crystal, symmetry, case, functional, remark, result, measured
CdInPS, #160, -, r2SCAN, -, lattice thermal conductivity in its best direction at 300 K by the Boltzmann equation in r2SCAN 18.90 W/(m K); rise in the lattice thermal conductivity in r2SCAN at 300 K with one isotope of each element 3.32 %, -
ZnAuGaS3, P1, (001) surface, r²SCAN+rVV10, -, surface energy 0.46 J/m², -
NdAgO2, #166, -, HSE06, 4f levels left out, calculated least direct gap 4.22 eV, -
Y2Pt2In, #127, -, "Ziman's formula (on r²SCAN's electron-phonon coupling, with PBEsol's spin-orbit correction)", -, "rise of the phonon-limited resistivity with temperature at 300 K in r2SCAN, with any correction for spin-orbit coupling 0.344 % per K", -
rhombohedral BiFeO3, R3c, -, r²SCAN+U, -, density 8.29 g/cm³, density 8.38 g/cm³ (bulk)
wurtzite-stannite copper zinc germanium sulfide, -, -, r2SCAN, -, lattice thermal conductivity in its best direction at 300 K by the Boltzmann equation in r2SCAN 9.29 W/(m K), -
Cu3AsS4, #215, -, r2SCAN, -, calculated band gap 0.00 eV, "Cu3AsS4 (enargite, Pmn21): band gap 1.28 eV"
Fe2Pt3Al, #65, (132) face, r2SCAN, -, surface energy 1.64 J/m², -
ZrTi3Ge2, I4mm, (110) surface, r2SCAN, -, work function 3.26 eV, -
V6FeGe, #200, -, r2SCAN, -, bulk modulus 186 GPa, -
thorium oxytelluride (ThOTe), #129, -, "derived from AMSET without the carriers' screening of phonons (r²SCAN's bands fitted to HSE06's, with spin-orbit coupling), and from the phonons' Boltzmann equation (r²SCAN+rVV10)", -, peak figure of merit with holes at 600 K for the lattice scaled from 300 K 0.106, -
Zr8O3N, P2/m, (001) surface, r2SCAN, -, work function 3.85 eV, -